[EAM (force field)] Ta5W4Al [P4/mmm], (110) surface, 4.6 Å film: surface energy γ = 1.99 J m-2
[HSE06] TiIrPdCu [F-43m], (110) surface, 6.4 Å film (remark: doubtful: it includes the strain energy of another functional's geometry): surface energy γ = 2.02 J m-2
[vdW-DF3-opt1] MoNiAu2 [P4mm], (110) surface, 7.8 Å film (remark: doubtful: it includes the strain energy of another functional's geometry): surface energy γ = 1.91 J m-2
[HSE06] BaY2S3 [P-3m1, trigonal], (10-10) facet, 13.8 Å film (remark: doubtful: it includes the strain energy of another functional's geometry): surface energy γ = 1.14 J m-2
[HISS] La2Ni [C2/m, monoclinic], (110) facet, 14.0 Å film (remark: doubtful: it includes the strain energy of another functional's geometry): surface energy γ = 0.77 J m-2
[SevenNet-0+D3(BJ) (machine-learned potential)] In4AlAsSb4 [Imm2], (100) surface, 9.0 Å film: surface energy γ = 0.53 J m-2
[LDA] polar orthorhombic hafnium(IV) oxide [Pca2_1, orthorhombic], (110) facet, 7.2 Å film (remark: doubtful: it includes the strain energy of another functional's geometry): surface energy γ = 1.85 J m-2
[SevenNet-0 (machine-learned potential)] SrSbS2I [P21/m], (010) surface, 13.1 Å film: surface energy γ = 0.18 J m-2
[PBEsol] TiIrCoSi [F-43m, cubic], (110) facet, 6.3 Å film (remark: not the ground state): surface energy γ = 1.80 J m-2
[r2SCAN] TiVO4 [Imm2, orthorhombic], (010) facet, 9.4 Å film: surface energy γ = 0.71 J m-2
[HSE06] dinickel silicide (Ni2Si) [Fm-3m, cubic], (111) facet, 6.1 Å film (remark: doubtful: it includes the strain energy of another functional's geometry): surface energy γ = 1.22 J m-2
[HSE06] SrPdAgSi2 [I-4m2, tetragonal], (100) facet, 8.7 Å film (remark: doubtful: it includes the strain energy of another functional's geometry): surface energy γ = 0.99 J m-2
[HISS] BaHfSe3 [Cmcm], (001) surface, 10.4 Å film (remark: doubtful: it includes the strain energy of another functional's geometry): surface energy γ = 0.37 J m-2
[LDA] Mg2TaN3 [C2/m, monoclinic], (010) facet, 9.2 Å film (remark: doubtful: it includes the strain energy of another functional's geometry): surface energy γ = 3.46 J m-2
[BEEF-vdW] Ti5GeSb2 [I4/mcm], (101) surface, 6.9 Å film (remark: doubtful: it includes the strain energy of another functional's geometry): surface energy γ = 1.54 J m-2
[r2SCAN] NiSiSe [Pca2_1, orthorhombic], (010) facet, 11.4 Å film: surface energy γ = 0.61 J m-2
[r2SCAN+SOC] La2Pd6P [R-3m, rhombohedral], (0001) facet, 22.6 Å film: surface energy γ = 1.04 J m-2
[SevenNet-0 (machine-learned potential)] SrSc4Zn5 [P4/mmm, tetragonal], (110) facet, 7.2 Å film: surface energy γ = 0.83 J m-2
[CHGNet 0.3.0 (machine-learned potential)] SmTlSe2 [R-3m], (11-20) surface, 4.2 Å film: surface energy γ = 0.34 J m-2
[r2SCAN] KCN [Cc], (010) surface, 4.4 Å film (remark: doubtful: it includes the strain energy of another functional's geometry): surface energy γ = 0.20 J m-2
[PBEsol] In2GaN3 [P-3m1], (10-10) surface, 8.3 Å film: surface energy γ = 1.94 J m-2
[vdW-DF-cx] RuCoNi [Pmm2], (010) surface, 5.3 Å film (remark: doubtful: it includes the strain energy of another functional's geometry): surface energy γ = 3.32 J m-2
[HSE06] LaPdCuSn2 [P2_1/m, monoclinic], (010) facet, 11.1 Å film (remark: doubtful: it includes the strain energy of another functional's geometry): surface energy γ = 1.06 J m-2
[WC] SrAuAs [P-6m2], (11-20) surface, 6.7 Å film (remark: doubtful: it includes the strain energy of another functional's geometry): surface energy γ = 1.00 J m-2